DFT results

ordered Zr$_{0.5}$Ti$_{0.5}$N [P4mm, #99], neutral nitrogen-site vacancy (site 4 of 6), periodic cell with 48 atoms by r2SCAN → average nearest-neighbor outward relaxation at the defect site 0.036 Å, maximum change in position of a host atom 0.108 Å
In2AlN3 [P63mc], neutral Al-on-In antisite (site 1 of 2), 48-atom cell by r2SCAN → average nearest-neighbor outward relaxation at the defect site -0.199 Å, maximum change in position of a host atom 0.250 Å